{"compound": "TaWFeB2", "space_group": "Cmmm", "method": "PBEsol with spin-orbit coupling in second variation", "PBEsol orbital moment on the atom with the largest magnetic moment [μ_B]": 0.144}